We ran CCSD(T)//ωB97X-D3(BJ) on dissociative electron capture by gaseous SnBrI3 to give SnI3⁻ and atomic bromine (remark: not checked against measurements) and found that its reaction threshold energy from thermochemistry at 0 K is -1.04 eV.
We ran ωB97M-V//ωB97X-D3(BJ) on the gas-phase ion-pair formation e⁻ + HfCpF → HfF⁺ + Cp⁻ + e⁻ (remark: not checked against measurements; spin-contaminated) and found that its reaction threshold energy from thermochemistry at 0 K is 9.63 eV.
We ran ωB97M-V//ωB97X-D3(BJ) on Fe(C2H4)(CO)2⁻ formation through loss of neutral CO in DEA to gaseous Fe(C2H4)(CO)3 (remark: not checked against measurements; a ground state's spin is unsure; spin-contaminated) and found that its reaction threshold energy from thermochemistry at 0 K is -0.32 eV.
When e + CH3CF3 → CH3 + CF3+ + 2e (dissociative ionization, gas phase) (parent molecule: 1,1,1-trifluoroethane) is calculated with PBE0-D3(BJ)//ωB97X-D3(BJ), the reaction threshold energy from thermochemistry at 0 K is 13.30 eV.
When the gas-phase dissociative electron attachment e⁻ + SnCl3(NMe2) → SnCl2(NMe2) + Cl⁻ is calculated with PBE0-D3(BJ)//ωB97X-D3(BJ) (remark: not checked against measurements), the reaction threshold energy from thermochemistry at 0 K is -0.34 eV.
When the gas-phase dissociative ionization e⁻ + Ca(allyl) → Ca⁺ + allyl + 2 e⁻ is calculated with r2SCAN-D4//ωB97X-D3(BJ) (remark: not checked against measurements), the reaction threshold energy from thermochemistry at 0 K is 7.64 eV.
We ran PBE0-D3(BJ)//ωB97X-D3(BJ) on the gas-phase ion-pair formation e⁻ + SnF(dmamp) → Sn(dmamp)⁺ + F⁻ + e⁻ (dmamp: 1-dimethylamino-2-methyl-2-propoxo) (remark: not checked against measurements) and found that its reaction threshold energy from thermochemistry at 0 K is 7.44 eV.
We ran CCSD(T)//ωB97X-D3(BJ) on the gas-phase dissociative ionization e⁻ + Fe(CO) → Fe⁺ + CO + 2 e⁻ (remark: not checked against measurements; a large triples correction; a ground state's spin is unsure; the neutral has a lower form) and found that its reaction threshold energy from thermochemistry at 0 K is 7.96 eV.
We ran ωB97M-V//ωB97X-D3(BJ) on the gas-phase ion-pair formation e⁻ + TiCl(NMe2)2 → Ti(NMe2)2⁺ + Cl⁻ + e⁻ (remark: not checked against measurements) and found that its reaction threshold energy from thermochemistry at 0 K is 7.26 eV.
When the gas-phase ion-pair formation e⁻ + WO(NH2) → WO⁺ + NH2⁻ + e⁻ is calculated with ωB97M-V//ωB97X-D3(BJ) (remark: not checked against measurements), the reaction threshold energy from thermochemistry at 0 K is 11.24 eV.
When the gas-phase dissociative ionization e⁻ + i-C3F7OCH3 → CF3CF(O)CF3 + CH3⁺ + 2 e⁻ (parent molecule: heptafluoroisopropyl methyl ether) is calculated with B2GP-PLYP-D3(BJ)//ωB97X-D3(BJ) (remark: this method's mean absolute error is over its lab check's limit), the reaction threshold energy from thermochemistry at 0 K is 13.46 eV.
We ran r2SCAN-D4//ωB97X-D3(BJ) on dissociative electron attachment to gas-phase RuH2F2 yielding F⁻ and RuH2F (remark: not checked against measurements; a species has a lower, rearranged form) and found that its reaction threshold energy from thermochemistry at 0 K is 1.82 eV.
When dissociative electron attachment to gas-phase CH2=CHCN forming CHCHCN⁻ + H (parent molecule: acrylonitrile) is calculated with B2GP-PLYP-D3(BJ)//ωB97X-D3(BJ) (remark: not checked against measurements), the reaction threshold energy from thermochemistry at 0 K is 2.94 eV.
We ran PBE0-D3(BJ)//ωB97X-D3(BJ) on the gas-phase ion-pair formation e⁻ + RuCpCl(CO)2 → RuCpCl(CO)⁻ + CO⁺ + e⁻ (remark: not checked against measurements) and found that its reaction threshold energy from thermochemistry at 0 K is 13.91 eV.
When the electron-induced loss of a singly charged bromine cation from gas-phase NHBr2 leaving neutral NHBr and 2 free electrons is calculated with CCSD(T)//ωB97X-D3(BJ) (remark: not checked against measurements), the reaction threshold energy from thermochemistry at 0 K is 13.30 eV.
We ran CCSD(T)//ωB97X-D3(BJ) on the EI fragmentation GaH3(CO) + e⁻ → [CO]⁺ + GaH3 + 2e⁻ (gas phase) (remark: not checked against measurements) and found that its reaction threshold energy from thermochemistry at 0 K is 14.28 eV.